First-principles data

the aqueous reaction Si(OH)(NH2)3 + H3PO4 → NH3 + Si(OH)(NH2)2(OP(O)(OH)2), undissociated molecules at 1 mol/L in pure water, no explicit solvent | DLPNO-CCSD(T)/CBS//B3LYP-D4 plus ωB97M-V/SMD solvation (remark: checked against only a few measurements) | reaction free energy at 25 °C -74.4 kJ/mol